Simulation summary

formula, symmetry, case, method, result
Ti6CoAs2, P-62m, -, r2SCAN meta-GGA, heat of formation -0.72 eV per atom
GaMoO3, C2/c, -, r2SCAN+U, heat of formation -1.97 eV per atom
Zr6FeAl2, P-62m, -, r2SCAN+rVV10, D_calc 6.03 g cm⁻³; energy relative to the most stable decomposition products 43 meV atom⁻¹; cohesive energy 5.63 eV per atom; total DOS at the Fermi energy 0.98 per eV per atom
cubic Pd₃Hf, Pm-3m, (1 1 0) facet, r2SCAN meta-GGA, vacuum work function 4.22 eV